AuBaGe₂ (#63), (100) surface, 11.8 Å thick film by PBEsol → DOS near EF (about ±0.2 eV) 0.539 states/eV per atom
NiTaGe (#62), (001) surface, 10.7 Å thick film by r²SCAN+rVV10 → DOS near EF (about ±0.2 eV) 0.675 states/eV per atom
RuMoNb₆ (#139) by r2SCAN → DOS near EF (about ±0.2 eV) 0.620 states/eV per atom
PtIr₂ (#63), (001) surface, 9.6 Å thick film by r2SCAN → theoretical band-gap energy 0.00 eV